A surface O atom (bonded to 2 H and La; donating an H bond to O; 0.1 Å above the adsorbate-free surface's top heavy atom) beside intact adsorbed acetylacetone (enol) on hydroxylated hexagonal La2O3(0001) with a surface OH concentration of 10.0 × 10¹⁴ cm⁻² (coverage 0.83 per nm²) was studied in HSE06 ΔSCF on r2SCAN+rVV10 geometries (remark: its lab check passed, but had no case like this; one of several forms of this termination; the surface is metastable, as it has a lower form; at best metastable, as a reacted form is lower; a bond of the surface opens; a little less sure, as it converged slowly), where its core-level O 1s binding energy (from the vacuum level of the adsorbate-free surface, calibrated to one measured line) equals 536.95 eV.
Within PBEsol ΔSCF on r2SCAN+rVV10 geometries, an O atom (in C9H17N2O3Zr; bonded to 2 O) of the adsorbed product of the step O-Zr(C5H5)(NMe2)2* + O3 → O-Zr(C5H5)(NMe2)(NMeCH2-OOOH)* (earlier: ZrCp(NMe2)3 binds at O-H and loses NMe2 as HNMe2) on hydroxylated monoclinic ZrO2(-111), with 4.5 bridging OH per nm² (coverage 0.75 per nm²) (remark: its lab check passed, but had no case like this; the product may have lower forms; less sure, as electrons probably drifted into a level that the hole pulls down) is found to have a core-level O 1s binding energy (from the vacuum level of the adsorbate-free surface, calibrated to one measured line) of 539.33 eV and a core-level O 1s binding-energy shift (relative to the substrate's own line) of 4.50 eV.
An O atom (in C6MoO6; bonded to C; one of 2 alike) of reacted Mo(CO)6 (split into C5MoO5 (on Ta) and CO (on Ta)) on bare θ-TaN(0001), ending in Ta (coverage 1.12 per nm²) was studied in r2SCAN ΔSCF on r2SCAN+rVV10 geometries (remark: its lab check passed, but had no case like this; the surface is metastable, as it has a lower form; other products may be lower; a charge-transfer final state, so the main line may lie higher), where its core-level O 1s binding energy (from the Fermi level, calibrated to one measured line) equals 532.68 eV.
A surface O atom (bonded to Ge, and to Mg of the adsorbate; level with the adsorbate-free surface's top heavy atom) beside the adsorbed product of the step O-H* + MgCp2 → O-Mg(C5H5)* + CpH on OH/H-terminated Ge(100)-(2×1) (one of each per dimer, all OH on the same side of the dimer row) (coverage 0.78 per nm²) was studied in HSE06 ΔSCF on r2SCAN+rVV10 geometries (remark: its lab check passed, but had no case like this; the product may have lower forms), where its core-level O 1s binding energy (from the vacuum level of the adsorbate-free surface, calibrated to one measured line) equals 533.71 eV.
Within PBEsol ΔSCF on r2SCAN+rVV10 geometries, a surface O atom (bonded to Zn, and to C of the adsorbate; accepting an H bond from O; 0.7 Å above the adsorbate-free surface's top heavy atom) beside intact adsorbed Mo(CO)6 on hydroxylated wurtzite ZnO(0001), with 5.6 bridging OH per nm² (coverage 0.92 per nm²) (remark: its lab check passed, but had no case like this; the slab has an unscreened polarization field; the slab's own field lowers the top's lines by roughly 0.2 eV against the substrate's; a bond of the surface opens) is found to have a core-level O 1s binding energy (from the vacuum level of the adsorbate-free surface, calibrated to one measured line) of 534.45 eV and a core-level O 1s binding-energy shift (relative to the substrate's own line) of 0.93 eV.
A surface O atom (bonded to Al, and to W of the adsorbate; 0.8 Å above the adsorbate-free surface's top heavy atom) beside intact adsorbed WOCl4 on bare α-Al2O3 (0001) substrate (coverage 0.73 per nm²) was studied in r2SCAN ΔSCF on r2SCAN+rVV10 geometries (remark: its lab check passed, but had no case like this; partly dissociated, with a bond stretched by over 18%; at best metastable, as a reacted form is lower; a bond of the surface opens; less sure, as electrons probably drifted into a level that the hole pulls down), where its core-level O 1s binding energy (from the vacuum level of the adsorbate-free surface, calibrated to one measured line) equals 537.00 eV, its core-level O 1s binding-energy shift (relative to the substrate's own line) equals 1.66 eV and its final-state (screening) part of the O 1s shift (relative to the substrate's own line) equals -1.06 eV.
A surface O atom (bonded to 3 Hf, and to Hf of the adsorbate; 2.7 Å below the adsorbate-free surface's top heavy atom) beside the adsorbed product of the step O-Hf(NEtMe)3* + H2O → O-Hf(NEtMe)2(OH)* + HNEtMe (earlier: Hf(NEtMe)4 binds at O-H and loses NEtMe as HNEtMe) on amorphous HfO2 with 6.7 OH per nm² (coverage 0.84 per nm²) was studied in PBEsol ΔSCF on r2SCAN+rVV10 geometries (remark: its lab check passed, but had no case like this; one small patch, and a learned potential made the glass; the product may have lower forms), where its core-level O 1s binding energy (from the vacuum level of the adsorbate-free surface, calibrated to one measured line) equals 535.01 eV and its core-level O 1s binding-energy shift (relative to the substrate's own line) equals 0.50 eV.
Within PBEsol ΔSCF on r2SCAN+rVV10 geometries, an O atom (bonded to C, and to Ga of the surface; accepting an H bond from O) of intact adsorbed HCOOH on hydroxylated β-Ga2O3(010) (5.8 terminal OH/nm², 5.8 bridging OH/nm²) (coverage 0.73 per nm²) (remark: its lab check passed, but had no case like this; partly dissociated, with a bond stretched by over 18%; at best metastable, as a reacted form is lower) is found to have a core-level O 1s binding energy (from the vacuum level of the adsorbate-free surface, calibrated to one measured line) of 537.81 eV and a core-level O 1s binding-energy shift (relative to the substrate's own line) of 2.04 eV.